formula; case; theory; remark; energy of formation [eV/atom]
Fe1 Ga1 I2 O2; 2D slab; rSCAN; doubtful: it includes the strain energy of another functional's geometry; -1.18